First-principles data

DFT-PBEsol gives a neutral missing ruthenium atom in Ge2 Ru3 Sc3 Si1 (P-62m, hexagonal) (27-atom cell) a density of states within about 0.4 eV of the Fermi level of 0.413 states/eV per atom. DFT-HSE06 gives oxygen substituting for phosphorus in NiAs-type AlP (1 in 24) (remark: doubtful) a density of states within about 0.4 eV of the Fermi level of 0.062 states/eV per atom.